| Crystal | Space group | Theory | Elastic Debye temperature [K] |
|---|---|---|---|
| SnPb3Ge4 | Amm2 | PET-MAD-S 1.6 (machine-learned potential) | 176.3 |
| CdInAlO4 | R3m, no. 160 | PBE | 369.4 |
| CdAsP | I212121, no. 24 | PET-OMat-S+D3(BJ) (machine-learned potential) | 243.3 |
| SnGeSiN4 | P21/m | PET-OMat-S (machine-learned potential) | 531.9 |
| Ge2SnN4 | I-42d, no. 122 | PET-MAD-S 1.6 (machine-learned potential) | 527.9 |
| YInScAlN4 | P2/m, no. 10 | PET-OMat-S+D3(BJ) (machine-learned potential) | 626.0 |
| SnPb3F8 | Pm-3m, no. 221 | PET-MAD-S 1.6 (machine-learned potential) | 235.3 |
| Si3GeN4O2 | P1, no. 1 | PBEsol | 716.1 |